First-principles data

r2SCAN+rVV10 gives layered hexagonal (held flat) Al0.83Sc0.17N with Gd on 8.33% of the cation sites (stress-free, one quasi-random Al36Sc8Gd4N48 cell) (remark: not checked against measurements) an energy relative to the wurtzite phase of 170.4 meV per formula unit.

LDA predicts that Al$_{0.75}$Sc$_{0.25}$N with 8.33% cation-site In doping in the layered-hexagonal (h-BN-type) phase, layers held planar (fully relaxed Al$_{32}$Sc$_{12}$In$_4$N$_{48}$ supercell, one special quasi-random structure) (remark: not checked against measurements) has an energy relative to the wurtzite phase of 107.1 meV per formula unit.

r2SCAN+rVV10 predicts that zinc blende AlN with Cr on 50% of the cation sites (stress-free, one quasi-random Al24Cr24N48 cell) (remark: not checked against measurements; an electronic state is unsure; a structure has almost no gap, so the k-mesh may be too coarse; sensitive to the k-mesh or electronic state) has an energy relative to the wurtzite phase of -30.8 meV per formula unit.

LDA predicts that ZnO in the NaCl (B1) structure containing 25% magnesium on the metal sites (fully relaxed Zn$_{36}$Mg$_{12}$O$_{48}$ supercell, one special quasi-random structure) (remark: the same calculation in r2SCAN+rVV10 missed its lab check) has an energy relative to the wurtzite phase of 91.6 meV per formula unit.